Calculated properties

vacancy-ordered double perovskite Cs2HfCl6, (111) facet, 11.9 Å thick film by HSE06@PBE → electron affinity (EA) 1.95 eV
thenardite (Na2SO4) in Fddd, (001) surface, 12.5 Å film by PBE → electron affinity (EA) 2.26 eV
GaSb, (110) facet, 4.4 Å thick film by PBE → electron affinity (EA) 3.91 eV [experiment: electron affinity = 4.06 eV (single crystal, (110) face, photoelectric threshold minus gap)]
alpha-quartz SiO2 in P3_221, No. 154, (0001) facet, 14.7 Å thick film by PBE → electron affinity (EA) 4.73 eV [experiment: SiO2 (phase not stated): electron affinity = 0.9 eV]
Ga2InPAs2 in I-4m2, No. 119, (100) facet, 4.0 Å thick film by PBE+D3(BJ) → electron affinity (EA) 3.61 eV
Ga5As4Sb in Cm, No. 8, (010) facet, 4.1 Å thick film by PBEsol → electron affinity (EA) 3.77 eV
LiAlSi in P4/nmm, No. 129, (001) facet, 6.6 Å thick film by r²SCAN+D3(BJ) → electron affinity (EA) 3.16 eV
HfZrP2Cl2 in Pm, No. 6, 2D sheet, N = 2 layers by LDA (remark: doubtful) → electron affinity (EA) 5.50 eV
P2Se3 in P2_1/c, No. 14, 2D sheet, N = 2 layers by PBE+D3(BJ) → electron affinity (EA) 3.69 eV
MgAl2S4 in R-3m, No. 166, 2D sheet, 1 monolayer by r²SCAN+D4 → electron affinity (EA) 3.00 eV
Sn2CGe in R3m, No. 160, (11-20) facet, 7.8 Å thick film by PBE → electron affinity (EA) 4.05 eV
HfTiSiGeTe8, 2D sheet by PBE (remark: doubtful) → electron affinity (EA) 4.11 eV